In the lab, unstrained Sc2O3 (Ia-3) shows a band gap of 5.7 eV. Calculations on orthorhombic Sc₂O₃ (scandium oxide) (space group Pbca) (+3.6% biaxial strain in the (100) plane) with GW (G0W0 from r2SCAN) yield a computed bandgap of 6.11 eV.

Calculations on monoclinic ScNaS₂O₈ (space group C2/m) with MACE-MPA-0 (machine-learned potential) (remark: without LO-TO splitting) yield a highest phonon wavenumber at q = 0 (without LO–TO splitting) of 1226 cm-1.